{"formula": "amorphous indium gallium zinc oxide with an atomic ratio of In:Ga:Zn = 2:1:1", "case": "In atom (bonded to 5 O at 2.06 to 2.47 Å), quenched, defect-free, sample ID 1", "xc": "LAK on r2SCAN geometries", "remark": "such values missed their lab check, which had only other elements; a learned potential made the glass", "¹¹⁵In nuclear quadrupole coupling constant (C_Q) [MHz]": 279}
{"formula": "amorphous indium gallium zinc oxide with an atomic ratio of In:Ga:Zn = 3:1:2", "case": "In atom (bonded to 6 O at 2.15 to 2.28 Å), quenched, defect-free, sample ID 4", "xc": "HSE06 on r2SCAN geometries", "remark": "such values missed their lab check, which had only other elements; a learned potential made the glass", "¹¹⁵In nuclear quadrupole coupling constant (C_Q) [MHz]": 173}